{"formula": "C₂₄H₃₀Cd₂N₂O₁₀", "sg": "No. 2", "xc": "hybrid DFT (HSE06)", "calculated band-gap energy [eV]": 5.3}